Computed values

Compound	Symmetry	Functional	Result
rhombohedral Cs2LiNp3O12	R-3m	r2SCAN	number of electrons in occupied 2p states per O atom 4.4; oxygen 2p band centre (filled states only, valence band top at zero) -2.42 eV
monoclinic Al3Ga5	C2/m	r2SCAN	E_f 0.1 eV atom⁻¹
Ga2Al2GeO8	C2/m	r2SCAN	effective electron mass in the b direction 0.34 m0; me* (15° from c*) 0.36 m0; effective electron mass at 15° to the a direction 0.41 m0
monoclinic C16H18ClNO2	P21	r2SCAN+rVV10	electron effective mass for density of states calculations 5.5 m0; effective density of states at the conduction band edge at 300 K 3.3e+20 per cm³; spacing of the two lowest CBs 0.00 eV; density-of-states mass md* for holes 18 m0; effective DOS Nv (T = 300 K) 2e+21 per cm³; VB1–VB2 splitting 0.00 eV
orthorhombic BaLiLuS3	Cmcm	r2SCAN	lithium electric field gradient (Vzz) -0.036 ×10²¹ V/m²; EFG asymmetry (Li) 0.05; size of the Li NMR quadrupolar coupling CQ 0.035 MHz; max. NQR freq. (Li) 0.017 MHz; barium electric field gradient (Vzz) 2.18 ×10²¹ V/m²; EFG asymmetry (Ba) 0.62
orthorhombic C13H8Br2O	Ccc2	r2SCAN+rVV10	convex hull distance ΔE_hull 218 meV/atom; atomization energy per atom 5.23 eV atom⁻¹; ρ 2.03 g/cm³
monoclinic BaPPt	P21/c	r2SCAN+rVV10	barium electric field gradient (Vzz) -5.00 ×10²¹ V/m²; EFG asymmetry (Ba) 0.36; size of the Ba NMR quadrupolar coupling CQ 28.5 MHz; max. NQR freq. (Ba) 14.6 MHz; phosphorus electric field gradient (Vzz) -3.46 ×10²¹ V/m²; EFG asymmetry (P) 0.95
cubic F6Fr2LiTl	Fm-3m	r2SCAN	average Bader charge of Fr 0.94 e; average Bader charge of Li 0.94 e; average Bader charge of Tl 1.88 e; average Bader charge of F -0.78 e
orthorhombic LuMnRbSe3	Cmcm	r2SCAN + SOC	magnetic anisotropy constant K 0.13 MJ/m³; E_MCA 0.13 meV per magnetic atom
trigonal O6PtRaTe	P312	r2SCAN shifted to the HSE06 gap	ordinary refractive index at 589 nm 2.09; refractive index nc at 589 nm 1.94
monoclinic AsCa6I3N2	C2/m	r2SCAN+rVV10	me* at 13° from [10−1] 0.55 m0; me* at 6° from [101] 0.63 m0; effective electron mass in the b direction 0.67 m0
orthorhombic ScSn3	Cmcm	r2SCAN	imaginary part of the interband dielectric function at 3 eV 16; imaginary part of the interband dielectric function at 5 eV 7.4
monoclinic Au2Ga2In	P21/m	r2SCAN	E_f -0.2 eV atom⁻¹
orthorhombic Ge6Sr7	Pnma	r2SCAN	nearest-neighbour spacing d(Ge–Ge) 2.53 angstrom; closest Sr–Ge contact distance 3.12 angstrom
orthorhombic Mo3NaO10Rb	Pnma	r2SCAN	effective electron mass in the b direction 0.78 m0
monoclinic C10H12MnN2O6	C2/c	r2SCAN+rVV10 shifted to the HSE06 gap	refractive index in the long-wavelength limit 1.67; optical permittivity ε_opt 2.78; real part of the complex refractive index at 589 nm 1.69; static electronic birefringence 0.178; refractive-index anisotropy at 589 nm 0.188; Abbe number Vd 56